{"compound": "underdense amorphous InGaZnO₄ of density 5.24 g/cm³", "system": "Ga atom (bonded to 4 O; 3.72 Å from the defect) at an O vacancy (charge +2; the missing O was bonded to 2 In and 2 Zn; nearest metals In at 2.4 Å, Zn at 2.4 Å, Zn at 2.5 Å, In at 2.7 Å and Ga at 3.4 Å)", "method": "HSE06 on r2SCAN geometries", "remark": "such values missed their lab check; a learned potential made the glass", "NQCC C_Q for Ga-71 [MHz]": 23.7}